Computed values

## GeSi$_{5}$ [#13], +2% (001) biaxial strain
MS2 results
volume: 21 Å³ per atom

## Sr3Zn6Al3SiGe2 [C2]
PET-OMat-S (machine-learned potential) results
volume: 20 Å³ per atom